Calculated properties

AlCu3Y4 [Pmm2] was studied in r2SCAN, where its computed band-gap energy equals 0.00 eV.
Within HSE06, LiO10Pa4 [I4/m] is found to have a computed band-gap energy of 0.15 eV.